DFT results

hydroxylated monoclinic ZrO2(-111), with 4.5 bridging OH per nm², surface Zr atom (bonded to 6 O, and to O of the adsorbate; 1.2 Å below the adsorbate-free surface's top heavy atom) beside intact adsorbed Hf(MeCp)2Me(OMe), coverage 0.75 per nm² by PBEsol ΔSCF on r2SCAN+rVV10 geometries (remark: its lab check passed, but had no case like this; its calibration, in a metal, may not carry over; less sure for a transition metal in a compound) -> binding energy E_b of the zirconium 3d5/2 level with respect to the vacuum level of the surface without adsorbates (calibrated to one measured line) 186.10 eV
wurtzite OZn (P6_3mc), S–Na defect pair (SO–NaZn), charge 0, spin 1/2, about C3v symmetry, nucleus: Zn with 4 O at 1.94 to 2.01 Å, 5.04 Å from the atom with the most spin, mean of 3 alike by HSE06 (remark: this charge is never the stable one) -> C_Q(⁶⁷Zn) 5.39 MHz, quadrupolar asymmetry parameter η_Q 0.30, Voronoi spin population of the atom 0.002 electrons, s-projected spin magnetization within the atom's PAW sphere -0.001 electrons, N_d↑ − N_d↓ in the atom's PAW sphere 0.002 electrons
2H-MoTe2 (P63/mmc) with Nb on 2% of the Mo sites (2.6×10²⁰ cm⁻³), bulk layered crystal, periodic array of neutral dopants, at the undoped r2SCAN+rVV10 lattice, no spin-orbit coupling by r2SCAN on r2SCAN+rVV10 geometries (remark: not checked against measurements) -> K electron valley energy relative to the conduction band bottom in the undoped host 0.138 eV, Δ energy of the K conduction valley above the CBM, doped vs. undoped 0.005 eV, depth of the valence valley at K below the valence band edge in the undoped host 0.071 eV, shift on doping of the K hole-valley depth below the valence band maximum -0.015 eV
zinc blende InP (F-43m), vacancy–Be defect pair (VP–BeIn), charge 0, atom: In with 3 P at 2.60 to 2.66 Å and 1 In at 3.17 Å, 2.1 Å from the defect by r2SCAN (remark: the vacancy's electrons may be shared out unevenly) -> ground-state q_Bader(In) 0.57 e, Bader charge difference Δq of In (defective minus pristine crystal) -0.25 e